Simulation summary

At the r2SCAN+rVV10+SOC level, monoclinic HfTaTeSSe2 (space group #6) shows an electronic DOS in a window of about ±0.4 eV centered on the Fermi energy of 0.434 states/eV per atom.